DFT results

- RhSi2 (No. 225), spin-orbit: if heavy: r²SCAN 300 K resistivity of 8-nm-wide square nanowires from r2SCAN, corrected for spin-orbit interaction where applicable 31.1 uOhm cm
- ScYCa4N4 (No. 10): r²SCAN 300 K resistivity of 8-nm-wide square nanowires from r2SCAN, corrected for spin-orbit interaction where applicable 26.8 uOhm cm, electron transport relaxation time τ_tr at 300 K (Drude model, r2SCAN, incl. any SOC correction) 92.5 fs, phonon contribution to the resistivity at 77 K from Ziman's formula with the r2SCAN functional and any spin-orbit coupling (SOC) correction 0.78 uOhm cm, ħω_p (r2SCAN, incl. any SOC correction) 2.46 eV, phonon-limited TCR at 300 K (r2SCAN, including any SOC correction) 0.417 % per K, resistivity anisotropy ρ_max/ρ_min (r2SCAN, with any spin-orbit correction) 98.88
- MgScB4 (No. 191), spin-orbit: if heavy: r²SCAN 300 K resistivity of 8-nm-wide square nanowires from r2SCAN, corrected for spin-orbit interaction where applicable 24.7 uOhm cm
- Cu2CaKH6 (No. 225), spin-orbit: if heavy: r²SCAN 300 K resistivity of 8-nm-wide square nanowires from r2SCAN, corrected for spin-orbit interaction where applicable 29.8 uOhm cm
- CuBa (No. 194), spin-orbit: if heavy: r²SCAN 300 K resistivity of 8-nm-wide square nanowires from r2SCAN, corrected for spin-orbit interaction where applicable 50.4 uOhm cm
- Ba2N (No. 166): r²SCAN 300 K resistivity of 8-nm-wide square nanowires from r2SCAN, corrected for spin-orbit interaction where applicable 69.5 uOhm cm, Drude transport lifetime τ_tr at T = 300 K 16.6 fs, phonon contribution to the resistivity at 77 K from Ziman's formula with the r2SCAN functional and any spin-orbit coupling (SOC) correction 10.26 uOhm cm, r2SCAN plasma frequency 2.13 eV, phonon-limited TCR at 300 K (r2SCAN, including any SOC correction) 0.369 % per K, resistivity anisotropy ρ_max/ρ_min (r2SCAN, with any spin-orbit correction) 20.02
- GaZn2Nb (No. 63): r²SCAN 300 K resistivity of 8-nm-wide square nanowires from r2SCAN, corrected for spin-orbit interaction where applicable 28.7 uOhm cm, electron transport relaxation time τ_tr at 300 K (Drude model, r2SCAN, incl. any SOC correction) 23.7 fs, phonon contribution to the resistivity at 77 K from Ziman's formula with the r2SCAN functional and any spin-orbit coupling (SOC) correction 4.15 uOhm cm, ħω_p (r2SCAN, incl. any SOC correction) 2.76 eV, phonon-limited TCR at 300 K (r2SCAN, including any SOC correction) 0.363 % per K, resistivity anisotropy ρ_max/ρ_min (r2SCAN, with any spin-orbit correction) 2.28
- Be3Na3GeAs2 (No. 189), spin-orbit: if heavy: r²SCAN 300 K resistivity of 8-nm-wide square nanowires from r2SCAN, corrected for spin-orbit interaction where applicable 65.2 uOhm cm
- ordered YGa0.5Al2.5 (No. 38), spin-orbit: if heavy: r²SCAN 300 K resistivity of 8-nm-wide square nanowires from r2SCAN, corrected for spin-orbit interaction where applicable 16.4 uOhm cm
- TiSc7N8 (No. 225), spin-orbit: if heavy: r²SCAN 300 K resistivity of 8-nm-wide square nanowires from r2SCAN, corrected for spin-orbit interaction where applicable 41.8 uOhm cm
- ZrSiS (P4/nmm), spin-orbit: if heavy: r²SCAN 300 K resistivity of 8-nm-wide square nanowires from r2SCAN, corrected for spin-orbit interaction where applicable 60.2 uOhm cm
- GaTi2Ge3 (No. 5), spin-orbit: if heavy: r²SCAN 300 K resistivity of 8-nm-wide square nanowires from r2SCAN, corrected for spin-orbit interaction where applicable 26.7 uOhm cm